First-principles data

We ran r²SCAN-D4//ωB97X-D3(BJ) on the gas-phase ion-pair formation e⁻ + GaH3(thf) → GaH3⁻ + THF⁺ + e⁻ (thf: tetrahydrofuran) (remark: not checked against measurements) and found that its 0 K thermochemical threshold energy is 9.21 eV.